We ran DD-PBE0 on HSE06 geometries on a pair made of Mg substituting for Al and H at an interstitial site (Mg(Al)–H(i)) in wurtzite AlN (charge +1, spin 1/2, about Cs symmetry, nucleus: Al with 4 N at 1.87 to 1.91 Å, 1.91 Å from the atom with the most spin) and found that its quadrupole coupling constant CQ(²⁷Al) is 5.09 MHz and its N↑ − N↓ in the atom's Voronoi cell is -0.001 electrons. When Ag at an interstitial site (Ag(i)) in α-Al2O3 (space group R-3c) (charge +2, spin 1/2, about Ci symmetry, nucleus: Al with 6 O at 1.80 to 2.10 Å, 2.87 Å from the atom with the most spin, mean of 2 alike) is calculated with DD-PBE0 on HSE06 geometries, the quadrupole coupling constant CQ(²⁷Al) is -2.64 MHz and the N↑ − N↓ in the atom's Voronoi cell is -0.003 electrons.